DFT results

Compound	Symmetry	Functional	Bulk modulus [GPa]
MnFe2Co3	P4/mmm	HISS	138
KCe2FeO6	R-3	DFT (r2SCAN)	68
VPtGe	P21/m	PET-OMat-S (machine-learned potential)	169
RhBiS	P213	PET-OMAD-S (machine-learned potential)	126